formula; space group; system; observed; method; remark; result
chalcopyrite AgGaSe2; -; -; -; PET-MAD corrected by r2SCAN, by classical dynamics; an upper limit; "base-10 logarithm of the tracer self-diffusion coefficient of silver at 600 K with no defects introduced (value or upper bound) -8.37 log₁₀ of cm²/s; log σ_ion (or upper bound) for Ag in the ideal lattice from DFT-corrected MLIP MD at T = 600 K -3.88 S/cm"
Cs2NaYH3F3; R3m, #160; -; -; r²SCAN; -; enthalpy of formation -1.99 eV atom⁻¹
Pb2UO5; C2/c; (100) surface, against: water; -; HSE06, as a correction to r2SCAN+rVV10; -; "HSE06 ionisation potential (IP) 6.04 eV; depth of the HSE06 conduction band minimum below the vacuum level 2.92 eV"
Rb3BiSe3; R3m, #160; -; -; r2SCAN+rVV10; -; V/N 36.4 Å3/atom
AgCu2VTe4; P-42m, #111; -; -; r²SCAN; -; magnetic moment per atom 0.00 μ_B/atom
AgTiTaO5; C2/m, #12; -; -; r²SCAN; -; enthalpy of formation -2.62 eV atom⁻¹
Ni2PdIrO8; Cmm2; (130) surface; -; r²SCAN; -; γ_surf 1.23 J/m^2
Ni3Ti-type TiPd3(20-21) surface; -; -; -; r²SCAN; -; γ_surf 1.99 J/m^2
KCu3Se2; P-3m1, #164; -; -; r²SCAN; -; enthalpy of formation -0.50 eV atom⁻¹
CsSc5Zr2Te12; C2/m, #12; -; -; r2SCAN+rVV10; -; "shear modulus G 14 GPa; elastic modulus (E) 36 GPa"
Ti2C; Fd-3m, #227; -; -; r²SCAN; -; "shear modulus G 81 GPa; elastic modulus (E) 206 GPa"
VBe3; P63/mmc, #194; -; -; r²SCAN; -; V/N 9.3 Å3/atom
Ni5Cu2Zn6; I-43m, #217; -; -; r²SCAN; -; enthalpy of formation -0.12 eV atom⁻¹
MgCd2Se3; Imm2; -; -; r2SCAN+rVV10; -; "shear modulus G 15 GPa; elastic modulus (E) 42 GPa"
LiSrCaMg2ScN4; P21/m, #11; gap: HSE06, wavelength: 589, thickness: 500; -; r2SCAN with independent particles and HSE06's gap, at long wavelengths; -; "zero-frequency IPA refractive index n(0) 2.23; independent-particle birefringence Δn in the long-wavelength limit 0.091"
AuSb2; Pa-3; -; density 9.91 g/cm³ (aurostibite, calculated from lattice constant, X-ray); r²SCAN; -; "density 9.58 g/cm^3; formation energy with respect to competing phases -48 meV/atom; cohesive energy 2.90 eV atom⁻¹; DOS at E_F 0.42 per eV per atom"